Task: estimate the transition-state theory on r2SCAN+rVV10 result for HfCl4 adsorbed on H-covered Ru(0001) (1 ML, fcc sites) (simulation cell cross-section 1.01 nm²) (remark: not checked against measurements; another reaction may be faster).
Answer: Arrhenius activation energy Ea,des for desorption of the intact molecule, T = 250 °C 0.39 eV, log10 of the pre-exponential for desorption of the adsorbed molecule without reaction, in s⁻¹, at 250 °C 16.1, log10 of the molecular desorption rate constant in s⁻¹ at 150 °C 11.4, log10 of the molecular desorption rate constant in s⁻¹ at 250 °C 12.3 and log10 of the molecular desorption rate constant in s⁻¹ at 350 °C 12.9

Task: estimate the transition-state theory on ωB97M-V//r2SCAN+rVV10 result for tetrakis(dimethylamido)hafnium adsorbed on a full inhibitor layer of 1,3-diisopropylimidazol-2-ylidene (bound by IiPr + H* → C9H17N2*; 0.7 per nm²) on non-crystalline SiO2 with 4.1 surface OH groups per square nanometer (simulation cell cross-section 1.45 nm²) (remark: not checked against measurements; one patch of a glass that a learned potential made; the slab has a lower form; with estimated vibrations).
Answer: Arrhenius activation energy Ea,des for desorption of the intact molecule, T = 250 °C 1.44 eV, log10 of the molecular desorption rate constant in s⁻¹ at 150 °C 5.2, log10 of the molecular desorption rate constant in s⁻¹ at 250 °C 8.5 and log10 of the molecular desorption rate constant in s⁻¹ at 350 °C 10.7

Q: What does transition-state theory on HSE06-D3(BJ)//r2SCAN+rVV10 give for HfCl4 adsorbed on a full inhibitor layer of 3-hexyne (bound by hexyne + H* → C6H11*; 2.7 per nm²) on OH-terminated a-MoO3 (4.1 OH/nm²) as a model for molybdenum native oxide (simulation cell cross-section 1.46 nm²) (remark: not checked against measurements; one patch of a glass that a learned potential made; with estimated vibrations)?
A: The Arrhenius activation energy Ea,des for desorption of the intact molecule, T = 250 °C is 0.94 eV, the log10 of the molecular desorption rate constant in s⁻¹ at 150 °C is 6.5, the log10 of the molecular desorption rate constant in s⁻¹ at 250 °C is 8.7 and the log10 of the molecular desorption rate constant in s⁻¹ at 350 °C is 10.2.

Task: estimate the transition-state theory on ωB97M-V//r2SCAN+rVV10 result for bis(ethylcyclopentadienyl)ruthenium adsorbed on a full inhibitor layer of butanoic acid (bound by nPrCOOH + NH2* → C4H7O2* + NH3; 4.3 per nm²) on amorphous Si3N4 with surface densities of 4.3 NH2 and 4.3 NH per nm² (simulation cell cross-section 1.16 nm²) (remark: not checked against measurements; one patch of a glass that a learned potential made; the slab has a lower form; with estimated vibrations).
Answer: Arrhenius activation energy Ea,des for desorption of the intact molecule, T = 250 °C 0.87 eV, log10 of the molecular desorption rate constant in s⁻¹ at 150 °C 7.8, log10 of the molecular desorption rate constant in s⁻¹ at 250 °C 9.9 and log10 of the molecular desorption rate constant in s⁻¹ at 350 °C 11.2

Task: estimate the transition-state theory on optB88-vdW//r2SCAN+rVV10 result for butylsilane adsorbed on non-crystalline Al2O3 with 7.2 surface OH groups per square nanometer (simulation cell cross-section 1.11 nm²) (remark: not checked against measurements; includes a surface proton's move; one patch of a glass that a learned potential made; the slab has a lower form).
Answer: Arrhenius activation energy Ea,des for desorption of the intact molecule, T = 250 °C 0.80 eV, log10 of the molecular desorption rate constant in s⁻¹ at 150 °C 8.0, log10 of the molecular desorption rate constant in s⁻¹ at 250 °C 9.9, log10 of the molecular desorption rate constant in s⁻¹ at 350 °C 11.1 and log10 of the molecular desorption rate constant in s⁻¹ at 450 °C 12.0

Task: estimate the transition-state theory on rev-vdW-DF2//r2SCAN+rVV10 result for Mo(C6H6)2 adsorbed on a full inhibitor layer of bis(dimethylamino)dimethylsilane (bound by SiMe2(NMe2)2 → SiC6H17N2* + ½ H2; 2.0 per nm²), less one molecule per cell, on bare Mo(110) (1.54 nm² cell) (remark: not checked against measurements; a structure isn't fully relaxed; its electronic state is in doubt; the inhibitors move aside, over an unknown barrier; with estimated vibrations).
Answer: Arrhenius activation energy Ea,des for desorption of the intact molecule, T = 250 °C 2.60 eV, log10 of the molecular desorption rate constant in s⁻¹ at 150 °C -13.2, log10 of the molecular desorption rate constant in s⁻¹ at 250 °C -7.3 and log10 of the molecular desorption rate constant in s⁻¹ at 350 °C -3.3

Q: What does transition-state theory on r2SCAN+rVV10 give for bis(cyclopentadienyl)cobalt adsorbed on a full inhibitor layer of acetic acid (bound by AcOH → C2H3O2* + ½ H2; 6.7 per nm²), less one molecule per cell, on bare Cu(111) (1.48 nm² cell) (remark: not checked against measurements; with estimated vibrations)?
A: The Arrhenius activation energy Ea,des for desorption of the intact molecule, T = 250 °C is 0.69 eV, the log10 of the pre-exponential for desorption of the adsorbed molecule without reaction, in s⁻¹, at 250 °C is 16.5, the log10 of the molecular desorption rate constant in s⁻¹ at 150 °C is 8.2, the log10 of the molecular desorption rate constant in s⁻¹ at 250 °C is 9.8 and the log10 of the molecular desorption rate constant in s⁻¹ at 350 °C is 10.8.

Q: What does transition-state theory on rev-vdW-DF2//r2SCAN+rVV10 give for aniline adsorbed on clean W(110) (simulation cell cross-section 1.13 nm²) (remark: this method missed its lab check on desorption)?
A: The Arrhenius activation energy Ea,des for desorption of the intact molecule, T = 250 °C is 3.21 eV, the log10 of the molecular desorption rate constant in s⁻¹ at 150 °C is -18.8, the log10 of the molecular desorption rate constant in s⁻¹ at 250 °C is -11.5, the log10 of the molecular desorption rate constant in s⁻¹ at 350 °C is -6.5 and the log10 of the molecular desorption rate constant in s⁻¹ at 450 °C is -3.0.

Task: estimate the transition-state theory on HSE06-D3(BJ)//r2SCAN+rVV10 result for methanesulfonic acid adsorbed on non-crystalline HfO2 with 6.7 surface OH groups per square nanometer (simulation cell cross-section 1.19 nm²) (remark: not checked against measurements; one patch of a glass that a learned potential made).
Answer: Arrhenius activation energy Ea,des for desorption of the intact molecule, T = 250 °C 1.26 eV, log10 of the molecular desorption rate constant in s⁻¹ at 150 °C 2.9, log10 of the molecular desorption rate constant in s⁻¹ at 250 °C 5.8, log10 of the molecular desorption rate constant in s⁻¹ at 350 °C 7.7 and log10 of the molecular desorption rate constant in s⁻¹ at 450 °C 9.1

Q: What does transition-state theory on optB88-vdW//r2SCAN+rVV10 give for MoCl5 adsorbed on a full inhibitor layer of pivalic acid (bound by tBuCOOH → C5H9O2* + ½ H2; 3.9 per nm²) on clean TiN (100) facet (simulation cell cross-section 1.78 nm²) (remark: not checked against measurements; each molecule is taken to wait as the bound ion; the adsorbed precursor is ionized, so this holds only at about one per cell; the reference layer relaxed to a lower form; with estimated vibrations)?
A: The Arrhenius activation energy Ea,des for desorption of the intact molecule, T = 400 °C is 1.32 eV, the log10 of the molecular desorption rate constant in s⁻¹ at 250 °C is 4.1, the log10 of the molecular desorption rate constant in s⁻¹ at 400 °C is 7.0 and the log10 of the molecular desorption rate constant in s⁻¹ at 550 °C is 8.8.